DFT results

Calculations on CaZn2La in Fm-3m with HSE06 yield a formation energy of -0.31 eV per atom.
With PBEsol, we obtain for Sr$_2$CaSnTeSe$_3$ in Pm, no. 6 a formation energy of -1.54 eV per atom.
With optPBE-vdW, we obtain for Ti$_3$TaIn$_2$ in P-3m1, no. 164 a formation energy of -0.10 eV per atom.
With r2SCAN+D3(BJ), we obtain for Ba$_2$Sb$_2$O$_7$ in Imma, no. 74 a formation energy of -2.30 eV per atom.
With LDA, we obtain for CsCdZn$_3$As$_3$ in Pmm2, no. 25 (remark: doubtful: it includes the strain energy of another functional's geometry) a formation energy of -0.22 eV per atom.
With AM05, we obtain for RhNiCuSn in F-43m, no. 216 a formation energy of -0.25 eV per atom.
With r2SCAN, we obtain for Hg₂Ge₂P₃As in C2, no. 5 a formation energy of 0.00 eV per atom.
With r2SCAN+rVV10+SOC, we obtain for K$_4$SnPbSe$_2$Te$_2$ in Pm, no. 6 a formation energy of -0.96 eV per atom.
Calculations on Pd$_5$In in Cmmm, no. 65 with HSE06 yield a formation energy of -0.45 eV per atom.
With r2SCAN+D3(BJ)-ATM, we obtain for FrRb3I4 in Cmmm a formation energy of -1.90 eV per atom.
Calculations on PtNiCu$_6$ in P4/mmm, no. 123 with PBEsol yield a formation energy of -0.05 eV per atom.
With PET-OMat-S (machine-learned potential), we obtain for CdPdAu$_6$ in I4/mmm, no. 139 a formation energy of -0.13 eV per atom.
Calculations on Hf$_2$TaVS$_4$Se$_4$ in C2/m, no. 12 with MS0 (remark: doubtful: it includes the strain energy of another functional's geometry) yield a formation energy of -1.16 eV per atom.
With r2SCAN, we obtain for BaAlGa$_2$Si in I4mm, no. 107 a formation energy of -0.37 eV per atom.
With MS-PBEl, we obtain for ordered In$_{0.75}$Ga$_{0.25}$Sb in I-42m, no. 121 a formation energy of -0.12 eV per atom.
With PBEsol, we obtain for NbMo$_2$Al$_9$ in Fmmm, no. 69 a formation energy of -0.32 eV per atom.
With r2SCAN, we obtain for BaS$_3$ (barium trisulfide) in C2/m, no. 12 a formation energy of -1.08 eV per atom.
With r2SCAN, we obtain for NaRa2O6I in Fm-3m a formation energy of -1.96 eV per atom.
With HSE06, we obtain for Pb$_6$CdS$_7$ in I4/mmm, no. 139 a formation energy of -0.57 eV per atom.
Calculations on CsK$_2$InCl$_6$ in R-3, no. 148 with BLYP yield a formation energy of -1.73 eV per atom.
With PBEsol, we obtain for Ca$_4$H$_5$F$_3$ in P-43m, no. 215 a formation energy of -1.84 eV per atom.
Calculations on Pt4Au in C2/m with vdW-DF3-opt1 yield a formation energy of 0.02 eV per atom.
With vdW-DF3-opt2, we obtain for Zr2SSeTe2 in P3m1 a formation energy of -1.22 eV per atom.
With PBEsol, we obtain for Ir$_3$Al$_5$ in P2/m, no. 10 a formation energy of -0.52 eV per atom.
Calculations on Ti$_2$WZn in Fm-3m, no. 225 with RPA@r2SCAN yield a formation energy of -0.03 eV per atom.
With PBEsol, we obtain for MnIrTe in F-43m, no. 216 a formation energy of 0.02 eV per atom.
With PBEsol, we obtain for ordered LiIn$_{0.5}$Ga$_{0.5}$Te$_2$ in I-42m, no. 121 a formation energy of -0.57 eV per atom.
With SCAN, we obtain for HfNi$_5$ in Cmmm, no. 65 (remark: doubtful: it includes the strain energy of another functional's geometry) a formation energy of -0.28 eV per atom.
With PBEsol, we obtain for La2SSeH2 in P-3m1 a formation energy of -1.62 eV per atom.
Calculations on CdAu2Al in P4/mmm with r2SCAN yield a formation energy of -0.20 eV per atom.
Calculations on ordered KBa$_{0.5}$Sr$_{0.5}$I$_3$ in C2/m, no. 12 with MS-B86bl yield a formation energy of -1.73 eV per atom.
With PET-OMat-S (machine-learned potential), we obtain for CoPdGe2Si2 in R-3m a formation energy of -0.25 eV per atom.